Simulation summary

r2SCAN predicts that a neutral vacancy on the Sr sublattice (site 1 of 2) in Sr3Mg3Ga8 in #12 (28-atom cell, from the pure elements) has a defect formation energy of 2.8 eV. rVV10 gives a neutral vacancy on the Cl sublattice in CoTcCl6 in #162 (24-atom cell, from the pure elements) (remark: doubtful) a defect formation energy of 2.3 eV. PBEsol predicts that a neutral vacancy on the Sn sublattice in CrSnO4 in #119 (30-atom cell, from the pure elements) has a defect formation energy of 4.2 eV. N12 gives a neutral Cs-on-Rb antisite (next to 4 As, 2 Cs, 4 Cu and 4 Rb) in CsRb3Cu2As2 in #6 (32-atom cell, from the pure elements) (remark: doubtful: it includes the strain energy of another functional's geometry) a defect formation energy of 0.0 eV. r²SCAN+D3(BJ) predicts that a neutral vacancy on the W sublattice (site 3 of 3) in VWN2 in #156 (48-atom cell, from the pure elements) has a defect formation energy of -1.2 eV. r²SCAN+D3(BJ) gives a neutral vacancy on the Br sublattice (3-fold site) in Sc2Br2Cl in #12 (30-atom cell, from the pure elements) a defect formation energy of 4.1 eV. SevenNet-l3i5 (machine-learned potential) gives a neutral Ga-on-In antisite (next to 1 N) in In3Ga3N4As2 in #8 (36-atom cell, from the pure elements) a defect formation energy of -0.9 eV. PET-OMat-S (machine-learned potential) gives a neutral As interstitial in FeZrAs2 in #129 (32-atom cell, from the pure elements) a defect formation energy of 4.2 eV. r²SCAN+SOC gives a neutral La-on-Pd antisite (site 1 of 3) in La2Pd4Zn3In in P-4m2 (30-atom cell, from the pure elements) (remark: doubtful: it includes the strain energy of another functional's geometry) a defect formation energy of 2.1 eV. HSE06 predicts that a neutral Ti vacancy (site 2 of 3) in Ti3Ta4SiC4 in P3m1 (48-atom cell, from the pure elements) (remark: doubtful: it includes the strain energy of another functional's geometry) has a defect formation energy of 4.8 eV. r²SCAN+SOC predicts that a neutral Hg vacancy in HgGeTe in P3m1 (27-atom cell, from the pure elements) (remark: doubtful: it includes the strain energy of another functional's geometry) has a defect formation energy of 0.1 eV. r2SCAN predicts that a neutral Zr vacancy (13-fold site) in Hf5Zr3N2 in C2/c (40-atom cell, from the pure elements) has a defect formation energy of 2.8 eV.